Computed values

c-silicon, vanadium at an interstitial site, charge +2, spin 3/2, about Td symmetry, nucleus: Si with 4 Si at 2.34 to 2.42 Å and 1 V at 2.48 Å, 2.48 Å from the atom with the most spin, mean of 4 alike by PBEsol on HSE06 geometries → N↑ − N↓ in the atom's Voronoi cell 0.048 electrons